Simulation summary

formula, system, method, remark, result
Al(MeCp) adsorbed on Al/Sc-terminated Al3Sc(111), -, rev-vdW-DF2, -, ΔZPE of adsorption 0.02 eV; q_ads (Bader) 0.02 e; ΔΦ upon adsorption (1 adsorbate per 1.16 nm²) -0.52 eV; ω_max of the adsorbate (harmonic) 3150 cm^-1
"H-transfer step from adsorbed CH3CH(CH3)NC(CH3)NC(CH2)CH3 to the Cu(111) surface, CH3CH(CH3)NC(CH3)NC(CH2)CH3* → CH3CH(CH2)NC(CH3)NC(CH2)CH3* + H*", -, r2SCAN+rVV10//rev-vdW-DF2, not checked against measurements, "surface reaction energy ΔE, each adsorbate in its own cell 0.54 eV"
gaseous Mo(NtBu)2(OH)⁻, "singlet, anion of: bis(tert-butylimido)(hydroxo)molybdenum", ωB97X-D3(BJ), -, Hirshfeld charge of the molybdenum atom 0.33 e; Hirshfeld charge on each tert-butylimido ligand -0.51 e; net Hirshfeld charge of the hydroxide ligand -0.32 e
gaseous SiH(NiPr2), name: (diisopropylamido)hydridosilicon, r2SCAN-D4//ωB97X-D3(BJ), not checked against measurements; more diffuse functions might bind the anion more, adiabatic electron affinity (AEA) 0.29 eV; VDE (anion) 0.32 eV
hexagonal La2O3, "substitutional Al on the La site next to the O self-interstitial, lowest-energy configuration for each charge state", DFT-HSE06, the pair may not be bound; not checked against measurements, "transition level (0/−2) above E_v 2.00 eV; dε(0/-2)/dP, referenced to the VBM 28 meV/GPa; ∂(E_CBM − ε(0/-2))/∂P -23 meV/GPa"
H-covered In0.5Ga0.5P(001)-2×2, "reaction AsH3(g) + H* → AsH2* + H2(g) (exchange with a surface group; the molecule's H atom bonds to the surface group's H atom, and the rest of the molecule stays on the surface) at a surface P atom, one H on each dimer, 1.28 nm² cell", transition-state theory on HSE06-D3(BJ)//r2SCAN+rVV10, not checked against measurements; one random arrangement of the alloy, log10 of the gas-surface reaction rate in s⁻¹ per free site at a reactant gas pressure of 1 Torr and 400 °C -5.3; log10 of the gas-surface reaction rate in s⁻¹ per free site at a reactant gas pressure of 1 Torr and 550 °C -3.8; log10 of the gas-surface reaction rate in s⁻¹ per free site at a reactant gas pressure of 1 Torr and 700 °C -2.8; log10(k/s⁻¹) from the adsorbed state at 400 °C 1.0; log10(k/s⁻¹) from the adsorbed state at 550 °C 2.9; log10(k/s⁻¹) from the adsorbed state at 700 °C 4.3
the gas-phase reaction RuHI2 → RuI + HI, -, CCSD(T)//PBE0-D3(BJ), not checked against measurements; spin-orbit coupling is treated only roughly; the program warned about an electronic state, ΔH(298 K) of reaction 220.6 kJ mol⁻¹
bare TiN(100), "inhibitor layer of 3-hexyne (bound by hexyne → C6H9* + ½ H2), 1.78 nm² cell", optB88-vdW//r2SCAN+rVV10, r2SCAN+rVV10 missed its lab check on layers' densities and losses; its electronic state is in doubt, reaction energy per additional molecule on increasing the coverage from 0 to 0.6 nm⁻² -0.86 eV; reaction energy per additional molecule on increasing the coverage from 0.6 to 1.1 nm⁻² -1.01 eV; reaction energy per additional molecule on increasing the coverage from 1.1 to 1.7 nm⁻² -1.11 eV; reaction energy per additional molecule on increasing the coverage from 1.7 to 2.2 nm⁻² -0.99 eV; reaction energy per additional molecule on increasing the coverage from 2.2 to 2.8 nm⁻² -0.49 eV; reaction energy per additional molecule on increasing the coverage from 2.8 to 3.4 nm⁻² 0.24 eV
"single Ir adatom on suspended graphene containing a H-passivated divacancy, one H on each of its 4 edge atoms", -, rev-vdW-DF2 on r2SCAN+rVV10 geometries, not checked against measurements; leaving the opening costs more; a lower state that displaces an atom of the sheet isn't counted, "permeation barrier across the sheet, referenced to the lowest-energy site 1.74 eV"
"Pca2₁ ZrO2 with 6.25% Gd on cation sites, compensated by vacancies on 1.56% of O sites", "biaxially strained (+1%) (001) film, single Zr30Gd2O63 SQS, coherent polarization reversal by exchange of the polar and nonpolar spacer layers", r2SCAN+rVV10, -, mean displacement of the anion sublattice relative to the cation sublattice 0.503 Å; effective charge per anion over the polarization reversal path -1.95 e
bare Mo(110), "reaction MoO2Cl2 → MoO2Cl* + Cl* at a full inhibitor layer of benzotriazole (bound by benzotriazole → C6H5N3*; 2.0 per nm²), 1.54 nm² cell, gas at 10 Pa", transition-state theory on rev-vdW-DF2//r2SCAN+rVV10, "not checked against measurements; the inhibitors move aside, over an unknown barrier; with estimated vibrations", "log10 of the one-way (forward) rate per site in s⁻¹ at 400 °C, with no reverse reaction 4.2"
"amorphous mixed oxide of indium, gallium and zinc in the atomic proportions 10:1:1", "O atom (bonded to 3 In; 3.18 Å from the defect) at interstitial H (charge -1; as a hydroxyl; nearest metals Zn at 2.5 Å, In at 2.6 Å, In at 2.6 Å, In at 3.0 Å and In at 3.3 Å)", HSE06 on r2SCAN geometries, "such values missed their lab check; a learned potential made the glass; it may ionize in a larger cell; metals trap two of the electrons, and in HSE06 such forms are almost never as stable as charge +1", NQCC C_Q for ¹⁷O 5.60 MHz
the reaction Ir(EtCp)(chd)* → Ir(cyclo[CH2CHCHCHCHCH])(EtCp)* + H* on Ir(211), "chd: 1,3-cyclohexadiene", rev-vdW-DF2, DFT didn't follow the whole path, "transition-state C–H bond length for the bond being broken 1.14 Å; imaginary frequency of the transition state (magnitude, rigid slab) 97 cm^-1; transition-state net Bader charge of the adsorbate -0.12 e; zero-point energy contribution to the forward activation barrier -0.01 eV"
"amorphous mixed oxide of indium, gallium and zinc in the atomic proportions 4:1:1", "O atom (neighbours In at 2.07 Å (which has 5 O), In at 2.10 Å (5 O), In at 2.12 Å (4 O), In at 2.53 Å (6 O); 2.79 Å from the defect) at an O vacancy holding two H (charge 0; as two H on metals; the missing O was bonded to 4 In; nearest metals In at 2.2 Å, In at 2.2 Å, In at 2.2 Å, In at 2.3 Å and In at 3.7 Å)", DFT-r2SCAN, such values missed their lab check; a learned potential made the glass; includes a lasting rearrangement of the glass, NQCC C_Q for ¹⁷O 2.72 MHz; asymmetry parameter η of the electric field gradient tensor 0.61
SiMe3(NHSiMe3) adsorbed on a free monolayer of MoS2, "molecular adsorption, coverage 0.72 nm⁻²", r2SCAN+rVV10, -, "energy cost of deforming the surface to its adsorbed geometry 0.00 eV; ΔE_def of the adsorbate 0.04 eV; interaction energy (E_int) of the distorted fragments, adsorbate and surface -0.55 eV; nonlocal dispersion contribution to the adsorption energy -0.46 eV"
amorphous Zr2Al2O7, "reaction Al-O + HF → Al-F + H-O of one molecule with one Al-O bond, at one 1.75 Å bond picked for a low transition state, with the attacked Al bonded to 4 O, and the leaving O to 2 Al and 1 Zr at angles of 108° and 112° to the bond", r2SCAN+rVV10, this method missed its lab check on reaction energies; a learned potential made the glass; other bonds change too; the search is unsure in glasses with a metal; the molecule falls apart with no barrier; the attacked bond doesn't fully break, overall reaction energy from the free gas molecule and guest-free glass to the product (negative if downhill) -1.06 eV